5-layer stack of MoS2 in AbA CaC AbA BaB AcA stacking, sites lettered from the bottom, anions in capitals
functional: r²SCAN+rVV10
interlayer spacing between layers 1 and 2 from the bottom (nearest atomic planes): 3.101 Å
interlayer spacing between layers 2 and 3 from the bottom (nearest atomic planes): 3.091 Å
interlayer spacing between layers 3 and 4 from the bottom (nearest atomic planes): 3.110 Å
interlayer spacing between layers 4 and 5 from the bottom (nearest atomic planes): 3.100 Å

5-layer stack of BN in Ab Bc Ca Ab Ba stacking, sites lettered from the bottom, anions in capitals
functional: rev-vdW-DF2
remark: not checked against measurements
interlayer spacing between layers 1 and 2 from the bottom (nearest atomic planes): 3.272 Å
interlayer spacing between layers 2 and 3 from the bottom (nearest atomic planes): 3.261 Å
interlayer spacing between layers 3 and 4 from the bottom (nearest atomic planes): 3.262 Å
interlayer spacing between layers 4 and 5 from the bottom (nearest atomic planes): 3.289 Å

5-layer stack of WSe2 in AbA BaB CbC BcB CbC stacking, sites lettered from the bottom, anions in capitals
functional: LDA
remark: not checked against measurements
interlayer spacing between layers 1 and 2 from the bottom (nearest atomic planes): 3.066 Å
interlayer spacing between layers 2 and 3 from the bottom (nearest atomic planes): 3.092 Å
interlayer spacing between layers 3 and 4 from the bottom (nearest atomic planes): 3.075 Å
interlayer spacing between layers 4 and 5 from the bottom (nearest atomic planes): 3.067 Å

5-layer WS2 with AbA BcB AbA BaB AbA stacking, sites lettered from the bottom, anions in capitals
functional: rev-vdW-DF2
remark: not checked against measurements
interlayer spacing between layers 1 and 2 from the bottom (nearest atomic planes): 3.051 Å
interlayer spacing between layers 2 and 3 from the bottom (nearest atomic planes): 3.050 Å
interlayer spacing between layers 3 and 4 from the bottom (nearest atomic planes): 3.056 Å
interlayer spacing between layers 4 and 5 from the bottom (nearest atomic planes): 3.056 Å

3-layer stack of MoSi2N4 in AbBcBbA BcCaCcB AbBcBbA stacking, sites lettered from the bottom, anions in capitals
functional: r²SCAN+rVV10
interlayer spacing between layers 1 and 2 from the bottom (nearest atomic planes): 2.993 Å
interlayer spacing between layers 2 and 3 from the bottom (nearest atomic planes): 2.993 Å

5-layer stack of H-MoTe2 in AbA BcB AbA BcB AbA stacking, sites lettered from the bottom, anions in capitals
functional: rev-vdW-DF2
remark: not checked against measurements
interlayer spacing between layers 1 and 2 from the bottom (nearest atomic planes): 3.441 Å
interlayer spacing between layers 2 and 3 from the bottom (nearest atomic planes): 3.446 Å
interlayer spacing between layers 3 and 4 from the bottom (nearest atomic planes): 3.446 Å
interlayer spacing between layers 4 and 5 from the bottom (nearest atomic planes): 3.441 Å

a stack of MoS2, WS2 and MoS2 (bottom to top) in AbA BcB CbC stacking, sites lettered from the bottom, anions in capitals, strained to a common lattice
functional: optB86b-vdW
remark: not checked against measurements
interlayer spacing between layers 1 and 2 from the bottom (nearest atomic planes): 3.057 Å
interlayer spacing between layers 2 and 3 from the bottom (nearest atomic planes): 3.065 Å

a stack of WSe2, MoSe2 and WSe2 (bottom to top) in AbA BaB AbA stacking, sites lettered from the bottom, anions in capitals, strained to a common lattice
functional: optB86b-vdW
remark: not checked against measurements
interlayer spacing between layers 1 and 2 from the bottom (nearest atomic planes): 3.181 Å
interlayer spacing between layers 2 and 3 from the bottom (nearest atomic planes): 3.181 Å